## Au4Zn2In (space group Cmcm, orthorhombic)
DFT-r2SCAN results
unscreened Drude ħω_p: 6.55 eV
smallest principal value of unscreened ħω_p: 5.21 eV
lowest bulk plasmon energy: 10.65 eV
plasmonic figure of merit −ε′/ε″ at 633 nm: 1.2
percentage of solar radiation absorbed by an opaque slab: 21 %
daylight transmission at 10 nm thickness: 20 %

## Rb2NpPu2Se6 (space group C2/m, monoclinic)
r2SCAN+rVV10 results
average volume per atom: 33.9 Å³/atom

## CoNi2PdN (space group P4/mmm)
DFT-r2SCAN results
total magnetic moment per atom: 0.67 Bohr magnetons per atom

## Ce2CrN3 (space group Immm)
DFT-r2SCAN results
d(log moment)/d(log volume): 1.10
bulk modulus under hydrostatic loading: 176 GPa

## Ag2MgF8 (space group P21/c, monoclinic)
DFT-r2SCAN results
elastic stiffness constant C11: 72.6 GPa
elastic stiffness constant C12: 14.3 GPa
elastic stiffness constant C13: 28.5 GPa
elastic stiffness constant C22: 44.3 GPa
elastic stiffness constant C23: 17.4 GPa
elastic stiffness constant C33: 74.0 GPa

## Sc5MgIn4 (space group Pmmm, orthorhombic)
DFT-r2SCAN results
plasma energy: 2.87 eV
RMS Fermi velocity: 3.58 ×10⁵ m/s
ρ_0λ product: 24.2 ×10⁻¹⁶ Ω m²
lowest plasma frequency ω_p: 2.22 eV
plasma frequency along the direction where it is highest: 3.34 eV
ρλ product along the best axis: 19.4 ×10⁻¹⁶ Ω m²

## Ni2N (dinickel nitride) (space group P4/mmm, tetragonal)
DFT-r2SCAN results
3d-projected electron count per Ni site in the occupied bands: 8.6
centre of gravity of the occupied Ni 3d states with respect to the Fermi energy: -2.10 eV
2p-projected electron count per N site in the occupied bands: 4.3
centre of gravity of the occupied N 2p states with respect to the Fermi energy: -6.28 eV

## Y3AlVS7 (space group P63, hexagonal)
DFT-r2SCAN results
Al–S nearest-neighbor distance: 2.23 Å
V–S nearest-neighbor distance: 2.50 Å
Y–S nearest-neighbor distance: 2.75 Å